compound  space group  system  theory  remark  electronic density of states near the Fermi level (within about 0.4 eV) [states/eV per atom]
hexagonal TaMoSe$_4$  P$\bar{6}$m2, #187  biaxially strained by -0.75% in the (0001) plane  LDA  -  0.374
Mo3ReS8  Pmm2, No. 25  -  r2SCAN+rVV10  doubtful: the cell isn't fully relaxed  0.238